KSrSb [P63/mmc], (10-10) surface, 20.0 Å film | DFT (r2SCAN) | specific surface energy 0.9 J/m2
tetragonal HfZrN2O (100) [I4mm], 6.0 Å film | hybrid DFT (HSE06) | nearest-neighbor distance averaged over all atoms 2.011 angstrom | film thickness (nucleus to nucleus) 4.073 angstrom | shortest interatomic distance 1.948 angstrom
tetragonal Mg3YPd4 [P4/mmm], Zr_Y defect, 1 in 4 | DFT (PBEsol) | ΔE_sub 0.3 eV
tetragonal Ta2Co2Al [P4/mbm], Ge_Al defect, 1 in 6 | DFT (r2SCAN) | a 6.799 angstrom | c-axis length 3.076 angstrom | mean distance between the dopant and its 14 nearest neighbours 2.901 angstrom | change in cell volume per atom -0.135 %
tetragonal Cs2CaCl2I2 [I4/mmm] | PBEsol+D3(BJ) | electron band mass 0.72 m_0
trigonal In3GaPAs3 (11-20) [P3m1], 6.3 Å film | PET-OMAD-S (machine-learned potential) | specific surface energy 0.5 J/m2
tetragonal Mg6RhAg (100) [I4/mmm], 9.1 Å film | rev-vdW-DF2 | D(E) averaged from about 0.2 eV below to about 0.2 eV above EF 0.453 states/eV per atom
rhombohedral MgCd4S5 (11-20) [R3m], 4.1 Å film | hybrid DFT (HSE06) | theoretical band-gap energy 3.3 eV